C2H6 on Ir(100) by detailed balance with unit sticking on optB88-vdW//rev-vdW-DF2 (remark: the same calculation in rev-vdW-DF2 missed its lab check on binding energies) → log10 of the desorption rate constant in s⁻¹ (200 °C) 10.6, log10 of the desorption rate constant in s⁻¹ (300 °C) 11.1, log10 of the desorption rate constant in s⁻¹ (400 °C) 11.5